crystal	symmetry	system	theory	electronic density of states near the Fermi level (within about 0.4 eV) [states/eV per atom]
tetragonal MgY2ScC	P4/mmm	neutral vacancy on the magnesium sublattice, 40-atom host supercell	DFT (r2SCAN)	0.744
rhombohedral Ba2Pd3In	R-3m	-	r2SCAN+SOC	0.574